TaMoTe4 (P-6m2), under biaxial strain of +2% in the (0001) plane, other dimensions fixed / rev-vdW-DF2 / mean NN distance: 2.784 Å / shortest bond length from Te to its first coordination sphere: 2.761 Å / longest Te–neighbour distance in the first coordination sphere: 2.806 Å
Sn2Na2O5 (P4/mmm) / PBEsol / computed electronic band gap: 0.0 eV
ordered In0.75Al0.25N (Pc), (001)-plane biaxial strain: -1% / r2SCAN / cell volume per atom: 14 Å3/atom
Cu3TiO4 (P2/m), under an applied pressure of 1.5 GPa / PBEsol / cell volume per atom: 11 Å3/atom